Computed values

SiCl2CH3 adsorbed on Si-terminated TaSi2(10-12); rev-vdW-DF2; minimum bond length from adsorbed-species silicon to surface tantalum 2.67 Å; C–H bond distance in the adsorbate 1.10 Å; C–Si bond distance in the adsorbate 1.88 Å; maximum Si-Cl bond length within the adsorbate 2.14 Å